At the r²SCAN molecular dynamics level, the recoil ejection of Cl from the surface of Si(100)-2×1 passivated with one OH/H pair per dimer, OH aligned along one side of the row, after OH-to-Cl exchange at 1.7 nm⁻² (single recoil event of 5.115 eV, Cl knocked outward at 0° to the surface normal, starting 0.10 Å below the highest atom, 1 Cl-Si bond to the substrate, 1.18 nm² supercell at 0 K) shows a vertical rise Δz of Cl at 10.3 fs of 0.52 angstrom, a vertical rise Δz of Cl at 22.3 fs of 1.06 angstrom, a vertical rise Δz of Cl at 34.3 fs of 1.50 angstrom, a vertical rise Δz of Cl at 50.8 fs of 2.01 angstrom and a vertical rise Δz of Cl at 70.3 fs of 2.51 angstrom.
According to r²SCAN molecular dynamics, the recoil ejection of Cl from the surface of (110)-oriented tungsten with 7.1 × 10¹⁴ chlorine atoms/cm² added to its bare surface (0.85 nm² slab at 0 K, outermost Cl with 3 bonds to substrate W, launched at 4.3 eV along the outward normal, single run) (remark: the fragment may still share charge with the slab where its flight was stopped) has a vertical rise Δz of Cl at 10.65 fs of 0.50 angstrom, a vertical rise Δz of Cl at 23.43 fs of 1.03 angstrom, a vertical rise Δz of Cl at 38.42 fs of 1.57 angstrom, a vertical rise Δz of Cl at 53.03 fs of 2.01 angstrom, a vertical rise Δz of Cl at 73.34 fs of 2.54 angstrom and a vertical rise Δz of Cl at 96.33 fs of 3.07 angstrom.
According to r²SCAN molecular dynamics, the recoil ejection of Cl from the surface of β-Si3N4(0001) with 6.0 NH2 and 6.0 NH per nm², then modified (NH2 replaced by Cl: 0.7 per nm²) (single recoil event of 6.45 eV, Cl knocked outward at 0° to the surface normal, starting 0.48 Å below the highest atom, 1 Cl-Si bond to the substrate, 1.50 nm² supercell at 0 K) (remark: the fragment may still share charge with the slab where its flight was stopped) has a vertical rise Δz of Cl at 8.8 fs of 0.51 angstrom, a vertical rise Δz of Cl at 19.3 fs of 1.06 angstrom, a vertical rise Δz of Cl at 29.8 fs of 1.56 angstrom, a vertical rise Δz of Cl at 40.3 fs of 2.02 angstrom and a vertical rise Δz of Cl at 52.3 fs of 2.51 angstrom.
According to r²SCAN molecular dynamics, the recoil ejection of Cl from the surface of Ge(100)-(2×1):Cl with one Cl per dimer Ge atom (single recoil event of 4.043 eV, outermost Cl knocked outward at 0° to the surface normal, 1 Cl-Ge bond to the substrate, 1.28 nm² supercell at 0 K) has a vertical rise Δz of Cl at 13.19 fs of 0.58 angstrom, a vertical rise Δz of Cl at 25.24 fs of 1.02 angstrom, a vertical rise Δz of Cl at 43.66 fs of 1.54 angstrom, a vertical rise Δz of Cl at 68.14 fs of 2.05 angstrom and a vertical rise Δz of Cl at 99.4 fs of 2.55 angstrom.